{"formula": "first transition state in the aqueous cleavage of the Si-Si bond of Si(OH)3-SiF3 (a cluster model of silicon) by F⁻", "case": "3 further explicit waters, etchant at 1 mol/L, associative path; at this point: Si-F forms", "xc": "B3LYP-D4/C-PCM", "internuclear distance of the scissile Si–Si bond to the leaving group [Å]": 2.344, "magnitude of the imaginary vibrational frequency [cm^-1]": 138, "r(Si–F, forming) [Å]": 2.425, "entering group–reaction centre–leaving group angle [degrees]": 173}